DFT results

With r²SCAN, against HSE06's band edges, we obtain for substitutional Cr on the Ir site (Cr(Ir)) in iridium silicide Ir3Si5 [P21/c, #14] a defect's deepest level, from the nearer band edge of 0.25 eV.